Simulation summary

Formula; Space group; Method; Threshold energy for direct absorption of 1 per micrometer [eV]; Calculated excess of the optical onset over the energy gap [eV]; Threshold energy for direct absorption of 10 per micrometer [eV]; Linear absorption coefficient (direct transitions, 589 nm) [per μm]; Ideal solar cell efficiency for a 0.5 μm thick absorber with direct absorption only [%]
CaGe₂Br₆; C2/m; r²SCAN+rVV10 shifted to the HSE06 gap; 3.43; 0.13; 3.98; 0.00; 1.4
C₂H₉AsN₄O₄S; P1̄; r²SCAN+rVV10 shifted to the HSE06 gap; 4.60; 0.07; 4.64; 0.00; 0.0